Relaxed structures from a DFT study of these cases:
- N on O's site with added H near the interface of amorphous HfO2 on amorphous In3GaZn2O8
- N on O's site near the interface of amorphous HfO2 on amorphous In3GaZn2O8

They can include metastable forms and reference structures, such as a clean host or a free molecule. Learned potentials proposed many of the starting structures, and made any amorphous part.

A periodic cell (Ga10HHf40In30NO159Zn20, charge +1, net moment 1 μB), relaxed in r2SCAN:
261
Lattice="11 0 0 0 11 0 0 0 26.6804" pbc="T T T"
O 4.356 5.73 0.331
In 1.73 9.242 0.262
O 5.074 -0.001 0.514
Ga 0.841 4.077 0.738
O 3.478 8.25 0.733
In 9.632 1.825 0.949
O 10.513 5.388 0.911
Zn 5.073 1.869 1.069
O 0.412 7.779 1.13
O 7.005 5.295 1.429
Zn 6.914 7.384 1.417
O 7.423 9.642 1.477
O 8.861 7.337 1.588
In 9.622 9.388 1.794
O 0.589 2.604 1.909
O 0.711 10.203 1.909
In 1.887 0.944 1.977
O 1.948 5.048 1.971
In 4.873 9.498 1.957
In 3.664 6.5 2.11
Zn 7.223 0.415 2.243
In 8.887 5.26 2.332
O 3.576 2.148 2.401
Ga 0.738 6.447 2.402
O 9.238 0.403 2.483
O 6.422 2.269 2.502
Zn 5.924 4.114 2.455
O 9.144 3.194 2.756
O 5.396 7.601 2.759
O 3.14 10.402 2.935
Zn 3.025 3.786 3.26
O 2.12 7.314 3.319
O 4.596 5.012 3.475
O 5.802 10.707 3.535
O 10.517 5.91 3.665
In 1.556 9.237 3.708
Zn 4.26 0.856 3.811
Zn 7.758 2.403 3.94
O 10.282 9.088 3.891
In 10.984 3.383 3.961
O 7.903 5.63 4.229
O 0.698 1.287 4.261
In 9.968 0.122 4.519
In 5.792 6.584 4.645
In 9.255 7.378 4.66
O 1.847 3.924 4.758
O 7.3 8.096 4.897
O 8.031 0.688 4.953
In 6.657 9.951 5.314
O 3.525 1.36 5.468
O 7.086 3.092 5.644
O 9.819 3.69 5.647
O 3.865 6.931 5.672
Ga 8.113 4.655 5.836
O 1.879 9.291 5.767
In 2.572 5.322 6.097
In 1.565 1.243 6.216
O 6.317 5.497 6.338
O 4.766 9.732 6.35
O 10.707 0.068 6.527
O 9.932 7.957 6.539
Ga 3.388 8.481 6.531
Zn 5.501 3.584 6.724
Ga 4.28 0.442 6.889
In 7.639 1.442 6.96
Zn 0.348 9.195 6.972
O 7.473 10.372 7.202
O 3.774 4.148 7.295
O 5.573 1.609 7.427
O 8.812 5.348 7.444
O 1.062 5.554 7.467
In 10.596 4.012 7.659
O 2.761 0.382 7.907
O 0.883 2.307 7.931
Ga 9.162 7.094 7.923
O 9.097 2.339 8.077
Zn 6.479 6.064 8.139
O 2.897 8.096 8.282
In 10.349 0.592 8.558
O 6.344 4.089 8.726
O 7.555 7.595 8.738
O 0.54 9.755 8.871
Zn 1.483 6.74 8.967
In 7.033 9.731 9.093
In 4.284 4.557 9.24
O 10.423 7.034 9.271
Zn 5.411 1.4 9.441
Zn 2.178 2.005 9.352
In 2.689 9.838 9.478
O 4.97 10.458 9.603
O 7.287 1.199 9.7
In 8.029 3.374 9.714
O 9.079 10.04 9.723
O 10.077 4.249 9.782
O 5.28 6.439 9.777
O 4.05 2.611 10.021
O 2.709 5.576 10.232
Ga 10.528 8.793 10.24
O 10.453 1.208 10.51
O 2.288 0.48 10.699
O 1.368 7.922 10.708
Ga 9.805 5.91 10.76
In 7.017 7.079 10.97
In 3.75 7.217 11.044
O 8.006 5.26 11.113
In 8.544 0.568 11.247
O 1.688 2.965 11.232
O 6.654 9.118 11.152
O 9.163 7.659 11.319
O 3.543 9.183 11.547
In 10.617 3.034 11.583
H 4.633 3.838 11.62
Ga 5.159 10.147 11.562
O 8.509 2.699 11.721
Zn 0.742 0.36 11.847
In 3.46 1.773 11.963
O 10.838 9.653 12.046
In 2.011 4.808 12.109
O 5.408 0.929 12.237
O 10.869 5.236 12.163
O 4.093 3.994 12.41
O 5.381 6.837 12.512
In 1.357 8.294 12.776
Zn 8.027 4.173 12.869
O 10.784 1.495 13.137
In 9.143 8.791 13.088
O 8.106 10.722 13.067
O 2.647 6.556 13.16
Ga 5.028 5.3 13.448
O 2.522 0.907 13.592
O 5.188 9.889 13.648
N 6.426 4.129 13.841
O 10.707 7.485 13.856
O 1.213 3.909 13.954
Zn 5.884 8.12 13.982
O 7.719 7.712 14.06
Hf 6.33 0.458 14.25
O 9.194 4.574 14.386
Hf 10.957 5.573 14.379
Zn 3.364 10.322 14.369
Zn 9.713 0.691 14.639
Hf 1.112 2.012 14.71
O 2.208 8.745 14.666
O 5.164 1.951 15.123
O 4.277 5.34 15.128
O 8.026 0.481 15.427
Hf 3.108 7.035 15.431
O 0.409 10.924 15.385
Zn 8.282 6.739 15.567
O 10.366 2.41 15.654
O 4.894 8.012 15.657
O 1.458 5.918 15.827
Hf 5.761 3.881 15.888
O 2.404 2.321 16.233
O 9.972 5.95 16.243
O 5.791 10.753 16.158
O 3.061 10.682 16.3
Hf 9.217 3.873 16.426
O 6.948 5.449 16.354
O 7.43 2.821 16.465
Hf 1.288 9.743 16.696
Hf 4.279 1.161 16.872
O 7.631 7.945 17.055
Hf 5.801 8.941 17.214
O 2.484 7.835 17.302
Hf 7.776 0.935 17.363
O 4.504 3.407 17.382
O 10.775 8.277 17.387
O 0.131 4.11 17.571
Hf 0.616 6.391 17.661
O 9.471 10.691 17.678
Hf 2.032 3.309 17.914
O 8.631 4.675 18.21
O 5.908 1.276 18.315
O 9.227 2.089 18.266
Hf 7.079 6.031 18.338
O 5.289 7.39 18.421
Hf 9.027 8.816 18.356
O 4.477 9.913 18.524
O 7.207 10.039 18.523
O 1.257 10.674 18.487
O 3.328 1.828 18.684
O 2.162 5.187 18.716
O 0.877 2.153 19.135
Hf 10.468 0.575 19.252
O 5.965 4.786 19.265
Hf 10.053 3.688 19.434
Hf 3.591 8.154 19.385
Hf 5.208 2.985 19.46
O 10.668 5.875 19.507
O 8.327 7.194 19.501
O 1.482 7.725 19.757
O 9.994 9.486 20.016
Hf 2.479 0.667 20.123
Hf 5.886 10.704 20.052
O 6.811 2.436 20.505
Hf 1.522 5.783 20.647
O 4.505 1.042 20.742
O 9.807 1.957 20.72
O 8.698 4.505 20.722
O 3.624 6.575 20.655
O 2.707 9.709 20.748
O 5.07 9.038 20.91
O 0.615 0.187 21.024
O 0.472 4.003 21.049
O 4.269 3.696 21.137
Hf 9.287 6.345 21.149
Hf 0.689 9.071 21.209
O 7.324 10.658 21.391
O 2.286 1.93 21.734
O 0.095 6.979 21.888
Hf 7.495 3.472 21.994
Hf 0.299 2.152 22.098
O 8.027 7.614 22.099
Hf 4.394 5.497 22.224
O 6.41 5.195 22.373
O 2.258 5.637 22.54
Hf 3.898 9.13 22.603
Hf 4.145 2.15 22.66
Hf 8.203 9.527 22.674
O 1.957 8.561 22.833
O 10.217 9.395 22.81
O 4.189 0.028 23.12
O 8.856 5.359 23.083
O 6.189 2.357 23.256
O 8.904 2.605 23.284
O 4.799 7.364 23.277
O 4.034 4.051 23.625
O 0.598 0.672 23.733
O 0.441 3.254 23.824
Hf 7.261 6.581 23.804
Hf 1.351 6.86 23.835
O 7.27 8.643 24.271
O 8.613 10.917 24.265
Hf 9.726 4.202 24.549
O 3.217 1.834 24.564
Hf 7.521 1.704 24.686
Hf 10.507 10.244 24.7
O 6.134 0.184 24.922
O 10.932 5.902 24.911
O 3.743 9.191 24.865
O 5.758 5.784 24.995
O 2.805 6.296 25.06
O 0.584 8.495 25.247
Hf 4.128 0.114 25.264
Hf 1.177 1.888 25.273
O 8.051 3.504 25.502
O 8.406 6.263 25.496
Hf 3.868 4.304 25.598
Hf 4.49 7.372 25.595
Hf 7.282 9.885 26.078
O 10.848 0.56 26.213
O 10.604 3.118 26.201
O 9.291 9.145 26.223
O 5.308 3.134 26.338
O 2.178 3.5 26.286
Zn 6.764 4.683 26.305
Hf 10.034 7.11 26.357
O 2.389 0.302 26.511
O 6.042 8.284 26.563
O 7.925 0.956 26.654

A periodic cell (Ga10HHf40In30NO159Zn20), relaxed in r2SCAN:
261
Lattice="11 0 0 0 11 0 0 0 26.6804" pbc="T T T"
O 4.335 5.754 0.324
In 1.724 9.262 0.26
O 5.069 0.019 0.511
Ga 0.839 4.097 0.745
O 3.472 8.271 0.726
O 10.505 5.404 0.904
In 9.623 1.847 0.954
Zn 5.069 1.885 1.085
O 0.4 7.796 1.124
O 7.003 5.307 1.426
Zn 6.899 7.394 1.422
O 7.41 9.667 1.48
O 8.847 7.347 1.572
In 9.607 9.393 1.79
O 0.585 2.625 1.913
O 0.695 10.226 1.893
In 1.881 0.966 1.986
O 1.939 5.064 1.984
In 4.865 9.516 1.958
In 3.659 6.515 2.114
Zn 7.217 0.428 2.287
In 8.883 5.269 2.339
O 3.572 2.17 2.422
Ga 0.731 6.467 2.406
O 9.23 0.411 2.472
O 6.428 2.282 2.513
Zn 5.931 4.125 2.461
O 9.143 3.203 2.754
O 5.386 7.618 2.76
O 3.128 10.422 2.924
Zn 3.032 3.811 3.298
O 2.112 7.354 3.292
O 4.605 5.03 3.466
O 5.781 10.716 3.542
O 10.502 5.93 3.662
In 1.529 9.263 3.688
Zn 4.242 0.866 3.835
O 10.257 9.088 3.881
Zn 7.753 2.455 3.975
In 0.007 3.385 3.98
O 0.699 1.266 4.242
O 7.883 5.622 4.236
In 9.941 0.13 4.498
In 5.772 6.585 4.669
In 9.239 7.377 4.678
O 1.864 3.962 4.791
O 8.003 0.699 4.938
O 7.287 8.104 4.87
In 6.64 9.952 5.32
O 3.5 1.339 5.496
O 9.782 3.64 5.616
O 7.04 3.108 5.687
O 3.833 6.922 5.656
O 1.854 9.348 5.74
Ga 8.081 4.657 5.858
In 1.544 1.095 6.208
In 2.626 5.264 6.236
O 4.75 9.711 6.328
O 6.329 5.534 6.382
O 10.65 0.017 6.491
Ga 3.35 8.482 6.501
O 9.919 7.913 6.561
Ga 4.265 0.412 6.913
Zn 5.505 3.602 6.918
In 7.634 1.432 6.952
Zn 0.333 9.155 6.972
O 7.464 10.354 7.209
O 5.579 1.574 7.405
O 8.848 5.291 7.44
O 3.856 4.299 7.55
O 1.016 5.514 7.477
In 10.589 3.96 7.64
O 2.736 0.268 7.905
O 0.855 2.231 7.883
Ga 9.183 7.016 7.952
O 9.098 2.326 8.06
Zn 6.33 6.074 8.198
O 2.808 8.095 8.219
In 10.316 0.572 8.526
O 6.35 4.104 8.841
O 7.575 7.508 8.768
O 0.496 9.772 8.841
Zn 1.5 6.712 8.979
In 7.036 9.588 9.072
Zn 2.156 1.896 9.288
O 10.448 7.011 9.305
Zn 5.45 1.271 9.416
In 2.649 9.747 9.542
In 4.317 4.455 9.637
O 5.018 10.337 9.57
O 7.315 1.285 9.71
In 8.036 3.354 9.744
O 9.052 10.022 9.7
O 3.99 2.394 9.775
O 10.001 4.265 9.802
O 5.306 6.444 9.866
Ga 10.521 8.796 10.23
O 2.655 5.713 10.26
O 10.426 1.217 10.481
O 1.352 8.109 10.708
O 2.328 0.429 10.751
Ga 9.814 5.903 10.825
O 1.682 2.977 11.12
In 7.013 7.035 11.083
In 8.538 0.544 11.203
In 3.829 7.156 11.242
O 6.718 9.108 11.187
O 9.155 7.636 11.325
O 8.018 5.21 11.397
In 10.671 3.042 11.562
O 3.611 9.151 11.629
Ga 5.204 10.128 11.557
Zn 0.738 0.366 11.769
In 3.588 1.938 11.834
O 8.588 2.699 11.809
O 4.09 4.062 11.916
O 5.466 0.909 12.133
In 2.108 4.774 12.127
O 10.762 9.702 12.058
O 10.936 5.239 12.162
O 5.461 6.781 12.591
In 1.335 8.365 12.789
Ga 7.95 4.031 12.965
O 8.094 10.779 13.026
O 10.913 1.491 13.125
In 9.114 8.825 13.075
Zn 5.219 4.917 13.197
O 2.58 6.609 13.2
O 2.809 1.175 13.668
O 5.308 9.989 13.718
N 6.429 3.489 13.81
O 10.698 7.499 13.848
O 1.258 3.935 13.955
Zn 5.861 8.107 13.971
Hf 6.43 0.617 14.146
O 7.725 7.785 14.09
O 9.175 4.57 14.289
Hf 10.976 5.584 14.343
Zn 3.437 10.364 14.341
H 4.004 1.806 14.511
Zn 9.797 0.725 14.629
O 2.249 8.808 14.646
Hf 1.175 2.049 14.713
O 4.84 1.834 15.08
O 4.351 5.321 15.074
Hf 3.168 6.96 15.302
O 8.104 0.481 15.361
O 0.497 10.978 15.37
Zn 8.312 6.776 15.544
O 10.391 2.483 15.609
O 4.872 8.068 15.648
Hf 5.772 3.958 15.725
O 1.471 5.948 15.805
O 9.967 5.918 16.193
O 5.939 10.925 16.243
O 2.398 2.354 16.296
O 7.012 5.43 16.309
O 3.118 10.7 16.29
O 7.406 2.763 16.437
Hf 9.168 3.864 16.418
Hf 1.364 9.742 16.661
Hf 4.319 1.129 17.03
O 7.619 7.959 17.032
Hf 5.804 9.001 17.175
Hf 7.759 0.912 17.31
O 4.711 3.268 17.334
O 2.486 7.849 17.283
O 10.773 8.286 17.349
O 0.105 4.126 17.585
Hf 0.639 6.429 17.63
O 9.465 10.695 17.654
Hf 1.972 3.324 17.944
O 9.241 2.1 18.232
O 8.597 4.671 18.207
Hf 7.064 6.059 18.295
Hf 9.027 8.822 18.333
O 5.966 1.263 18.443
O 5.291 7.468 18.395
O 4.465 10.004 18.488
O 7.217 10.01 18.547
O 1.278 10.687 18.468
O 2.165 5.211 18.702
O 3.336 1.919 18.756
O 0.863 2.148 19.146
Hf 10.466 0.58 19.226
O 5.915 4.88 19.262
Hf 3.575 8.188 19.343
Hf 5.247 3.041 19.448
Hf 10.019 3.693 19.425
O 10.659 5.902 19.488
O 8.313 7.199 19.476
O 1.466 7.749 19.736
O 9.993 9.492 19.997
Hf 2.482 0.69 20.138
Hf 5.908 10.728 20.062
O 6.822 2.54 20.54
Hf 1.506 5.808 20.626
O 3.608 6.617 20.628
O 9.798 1.96 20.705
O 8.699 4.531 20.724
O 2.704 9.722 20.735
O 4.512 1.052 20.772
O 5.064 9.061 20.89
O 0.612 0.2 21.015
O 0.467 4.016 21.028
O 4.258 3.723 21.127
Hf 9.279 6.372 21.121
Hf 0.685 9.088 21.194
O 7.335 10.706 21.412
O 2.277 1.947 21.745
O 0.084 7.001 21.877
Hf 7.502 3.537 22.04
Hf 0.283 2.171 22.088
O 8.028 7.636 22.092
Hf 4.377 5.521 22.192
O 6.392 5.242 22.374
O 2.249 5.665 22.519
Hf 3.897 9.149 22.586
Hf 4.149 2.176 22.65
Hf 8.205 9.548 22.674
O 1.953 8.583 22.822
O 10.218 9.416 22.804
O 4.179 0.045 23.123
O 8.832 5.362 23.079
O 6.19 2.392 23.272
O 8.921 2.618 23.29
O 4.791 7.388 23.268
O 4.03 4.085 23.613
O 0.593 0.695 23.728
O 0.441 3.279 23.817
Hf 7.248 6.609 23.802
Hf 1.346 6.884 23.823
O 7.264 8.668 24.267
O 8.614 10.933 24.262
O 3.22 1.864 24.563
Hf 9.728 4.223 24.551
Hf 7.527 1.717 24.685
Hf 10.507 10.266 24.698
O 6.131 0.204 24.92
O 10.925 5.927 24.898
O 3.735 9.213 24.864
O 5.754 5.809 25
O 2.797 6.317 25.045
O 0.581 8.518 25.241
Hf 4.123 0.136 25.26
Hf 1.175 1.912 25.268
O 8.044 3.526 25.493
O 8.402 6.285 25.486
Hf 3.863 4.323 25.588
Hf 4.478 7.395 25.594
Hf 7.274 9.908 26.083
O 10.843 0.584 26.206
O 10.601 3.136 26.2
O 9.283 9.165 26.22
O 2.17 3.527 26.282
Zn 6.756 4.699 26.304
O 5.294 3.158 26.354
Hf 10.026 7.127 26.353
O 2.383 0.328 26.506
O 7.926 0.977 26.645
O 6.038 8.301 26.56

A periodic cell (Ga10HHf40In30NO159Zn20), relaxed in r2SCAN:
261
Lattice="11 0 0 0 11 0 0 0 26.6804" pbc="T T T"
O 4.323 5.749 0.322
In 1.713 9.252 0.255
O 5.062 0.003 0.504
Ga 0.824 4.083 0.742
O 3.462 8.262 0.725
In 9.61 1.832 0.946
O 10.496 5.394 0.9
Zn 5.07 1.867 1.083
O 0.386 7.787 1.116
O 6.997 5.288 1.416
Zn 6.886 7.376 1.417
O 7.407 9.664 1.474
O 8.834 7.334 1.559
In 9.602 9.379 1.786
O 0.572 2.61 1.904
O 0.691 10.216 1.892
In 1.876 0.958 1.986
O 1.93 5.048 1.982
In 4.861 9.503 1.957
In 3.653 6.502 2.118
Zn 7.217 0.408 2.316
In 8.874 5.261 2.339
O 3.569 2.161 2.418
Ga 0.722 6.456 2.397
O 9.23 0.4 2.468
O 6.426 2.265 2.514
Zn 5.923 4.108 2.455
O 9.14 3.196 2.756
O 5.383 7.603 2.76
O 3.127 10.414 2.922
Zn 3.03 3.798 3.306
O 2.103 7.343 3.283
O 4.604 5.016 3.466
O 5.779 10.696 3.548
O 10.496 5.922 3.657
In 1.528 9.253 3.685
Zn 4.243 0.855 3.832
O 10.253 9.078 3.878
Zn 7.751 2.455 3.977
In 0.005 3.382 3.982
O 0.708 1.264 4.237
O 7.878 5.609 4.239
In 9.95 0.124 4.495
In 5.777 6.567 4.677
In 9.243 7.366 4.69
O 1.863 3.957 4.8
O 8.005 0.685 4.928
O 7.29 8.09 4.866
In 6.647 9.935 5.331
O 3.518 1.359 5.492
O 9.784 3.63 5.625
O 3.837 6.913 5.649
O 7.046 3.1 5.692
O 1.863 9.337 5.733
Ga 8.085 4.654 5.868
In 1.555 1.108 6.207
In 2.639 5.251 6.252
O 4.755 9.718 6.32
O 6.341 5.531 6.404
O 10.658 0.027 6.491
Ga 3.364 8.478 6.494
O 9.925 7.92 6.565
Ga 4.284 0.425 6.905
In 7.652 1.417 6.939
Zn 5.524 3.595 6.94
Zn 0.343 9.161 6.964
O 7.476 10.343 7.22
O 5.604 1.563 7.435
O 8.867 5.31 7.432
O 1.032 5.508 7.495
O 3.874 4.291 7.565
In 10.589 3.962 7.652
O 2.754 0.274 7.887
O 0.863 2.238 7.885
Ga 9.196 7.033 7.968
O 9.093 2.311 8.074
Zn 6.375 6.073 8.226
O 2.847 8.09 8.216
In 10.334 0.564 8.542
O 7.596 7.529 8.794
O 0.522 9.767 8.825
O 6.382 4.088 8.859
Zn 1.53 6.713 8.989
In 7.066 9.625 9.116
Zn 2.186 1.901 9.277
O 10.466 7.003 9.316
Zn 5.473 1.254 9.452
In 2.684 9.749 9.53
O 5.031 10.32 9.626
In 4.354 4.448 9.655
O 9.093 10.006 9.72
O 7.345 1.19 9.769
O 4.019 2.39 9.791
In 8.037 3.284 9.769
O 9.979 4.259 9.808
O 5.356 6.442 9.898
Ga 10.563 8.793 10.228
O 2.701 5.712 10.265
O 10.444 1.213 10.489
O 2.344 0.434 10.704
O 1.405 8.101 10.676
Ga 9.814 5.896 10.834
O 1.703 2.989 11.11
In 7.045 7.066 11.133
In 3.862 7.168 11.242
In 8.6 0.485 11.283
O 9.184 7.632 11.343
O 6.779 9.165 11.26
In 10.682 3.045 11.544
O 8.026 5.215 11.45
Ga 5.23 10.153 11.633
O 3.63 9.155 11.68
Zn 0.798 0.383 11.801
O 8.577 2.677 11.82
In 3.578 1.935 11.854
O 4.132 4.053 11.932
O 10.82 9.699 12.036
O 5.5 0.987 12.139
In 2.145 4.774 12.126
O 10.958 5.231 12.154
O 5.476 6.804 12.621
In 1.391 8.396 12.758
Ga 7.97 4.014 12.984
O 10.89 1.536 13.096
In 9.177 8.796 13.11
Zn 5.279 4.919 13.184
O 2.57 6.617 13.195
O 8.312 10.785 13.197
O 2.662 1.008 13.529
O 5.334 10.081 13.704
O 10.758 7.506 13.838
N 6.471 3.473 13.896
O 1.304 3.927 13.95
Zn 5.907 8.205 13.963
O 7.748 7.735 14.073
Hf 6.317 0.897 14.168
O 9.22 4.542 14.291
Hf 0.023 5.596 14.314
Zn 3.458 10.383 14.303
Zn 9.724 0.709 14.531
Hf 1.216 2.009 14.647
O 2.253 8.811 14.648
O 4.274 5.308 15.005
O 8.008 1.078 15.337
O 4.967 1.929 15.262
Hf 3.158 6.993 15.284
O 0.418 10.93 15.326
O 10.472 2.461 15.6
Zn 8.233 6.695 15.55
O 4.879 8.06 15.627
Hf 5.582 3.982 15.745
O 1.477 5.957 15.802
O 9.973 5.905 16.162
O 6.015 10.855 16.235
O 2.381 2.273 16.281
O 6.825 5.492 16.339
O 3.128 10.662 16.265
Hf 9.341 3.86 16.371
Hf 1.341 9.741 16.606
O 7.295 2.969 16.815
Hf 4.279 1.124 16.977
O 7.61 7.968 17.016
Hf 5.788 8.993 17.161
Hf 7.709 0.87 17.307
O 2.489 7.837 17.282
O 10.772 8.284 17.331
O 4.48 3.416 17.417
O 0.133 4.136 17.55
Hf 0.665 6.438 17.635
O 9.412 10.688 17.582
H 7.408 3.476 17.655
Hf 2.052 3.318 17.907
O 9.249 2.093 18.187
O 8.588 4.66 18.152
Hf 7.008 6.083 18.3
Hf 9.021 8.809 18.308
O 5.912 1.277 18.406
O 5.287 7.438 18.408
O 1.25 10.693 18.42
O 4.459 9.966 18.488
O 7.204 10.019 18.558
O 3.316 1.86 18.739
O 2.152 5.214 18.709
O 0.869 2.17 19.114
Hf 10.465 0.587 19.163
O 5.955 4.815 19.265
Hf 3.557 8.174 19.33
Hf 10.035 3.691 19.402
Hf 5.172 3.016 19.47
O 10.646 5.882 19.472
O 8.312 7.197 19.459
O 1.443 7.732 19.714
O 9.985 9.508 19.954
Hf 2.452 0.679 20.134
Hf 5.881 10.725 20.057
O 6.786 2.498 20.521
Hf 1.489 5.794 20.624
O 3.591 6.615 20.638
O 9.79 1.954 20.659
O 8.68 4.508 20.689
O 2.675 9.71 20.714
O 4.484 1.054 20.768
O 5.043 9.063 20.893
O 0.582 0.196 20.984
O 0.441 4.01 21.031
O 4.213 3.723 21.131
Hf 9.262 6.35 21.105
Hf 0.656 9.081 21.173
O 7.299 10.692 21.418
O 2.249 1.935 21.743
O 0.063 6.993 21.857
Hf 7.481 3.514 22.004
Hf 0.25 2.155 22.073
O 8.01 7.617 22.078
Hf 4.356 5.523 22.208
O 6.372 5.222 22.362
O 2.226 5.652 22.521
Hf 3.872 9.14 22.579
Hf 4.119 2.166 22.656
Hf 8.18 9.529 22.666
O 1.928 8.576 22.806
O 10.196 9.406 22.781
O 4.152 0.035 23.118
O 8.82 5.346 23.055
O 6.168 2.378 23.252
O 8.907 2.6 23.254
O 4.769 7.381 23.264
O 4.013 4.075 23.62
O 0.572 0.681 23.713
O 0.42 3.261 23.807
Hf 7.239 6.589 23.791
Hf 1.33 6.879 23.82
O 8.598 10.915 24.249
O 7.249 8.646 24.262
Hf 9.711 4.211 24.532
O 3.2 1.85 24.561
Hf 7.513 1.7 24.659
Hf 10.491 10.251 24.684
O 6.115 0.191 24.908
O 10.91 5.914 24.887
O 3.716 9.201 24.859
O 5.741 5.802 24.993
O 2.782 6.314 25.044
O 0.567 8.506 25.233
Hf 4.107 0.123 25.258
Hf 1.153 1.901 25.257
O 8.02 3.514 25.455
O 8.393 6.26 25.471
Hf 3.845 4.317 25.594
Hf 4.468 7.388 25.594
Hf 7.262 9.903 26.081
O 10.829 0.567 26.191
O 10.578 3.126 26.191
O 9.269 9.15 26.209
O 2.149 3.517 26.271
Zn 6.744 4.682 26.293
Hf 10.011 7.114 26.346
O 5.275 3.152 26.359
O 2.371 0.316 26.504
O 7.917 0.972 26.622
O 6.027 8.294 26.561
